Simulation summary

DFT (PBEsol) run on charge-compensated Al/Ge co-doped polar orthorhombic Hf₀.₅Zr₀.₅O₂ (Pca2_1) with Al on 6.25% and Ge on 3.12% of cation sites and vacancies on 1.56% of O sites, stress-free, one quasi-random Zr15Hf14Al2GeO63 cell (remark: not checked against measurements) finished: cell length a = 5.236 Å, cell length b = 4.997 Å, lattice parameter c = 5.042 Å
harmonic transition-state theory on rev-vdW-DF2 run on CH₂N* → HCN* + H* on the Si-terminated CoSi₂(111) surface (remark: this method missed its lab check on barriers) finished: base-10 logarithm of the forward reaction rate constant in s⁻¹ at 200 °C = 1.5, base-10 logarithm of the forward reaction rate constant in s⁻¹ at 300 °C = 3.5, base-10 logarithm of the forward reaction rate constant in s⁻¹ at 400 °C = 4.9, log10 kb (s⁻¹ per site, unit coverages) at 300 °C = 4.6